harmonic transition-state theory on optB88-vdW//rev-vdW-DF2 gives the reaction RhCp(CO)2* → Rh(cyclo[CCHCHCHCH])(CO)2* + H* on Rh(111) precovered with 7.6 CO per nm² (1.57 nm² cell) (remark: the same calculation in rev-vdW-DF2 missed its lab check on clean surfaces' barriers; may be too fast, as any rise to the separated fragments isn't counted) a log10 k_fwd (s⁻¹) at 200 °C of 0.1, a log10 k_fwd (s⁻¹) at 300 °C of 2.3, a log10 k_fwd (s⁻¹) at 400 °C of 3.8 and a log10 of the reactive sticking coefficient at 300 °C, neglecting site blocking by the layer of 0.0.
harmonic transition-state theory on rev-vdW-DF2 gives the reaction Ru(hfac)2(CO)2* → Ru(hfac)(CO)2* + hfac* on Ru(0001) precovered with 5.0 O per nm² (1.59 nm² cell, hfac: hexafluoroacetylacetonate) (remark: this method missed its lab check on clean surfaces' barriers; the barrier may be too high, as the path starts above the reactants' lowest state; DFT didn't follow the whole path; may be too fast, as any rise to the separated fragments isn't counted) a log10 k_fwd (s⁻¹) at 200 °C of 2.5, a log10 k_fwd (s⁻¹) at 300 °C of 4.5 and a log10 k_fwd (s⁻¹) at 400 °C of 5.8.